First-principles data

Formula & Theory & Remark & Segregation energy from the energetically most favorable site in bulk copper (negative if exothermic) [eV] \\
\hline
Al diffusion along the Σ7 (111) twist grain boundary in fcc Cu & RPBE & the same calculation in r2SCAN missed its lab check & -0.05 \\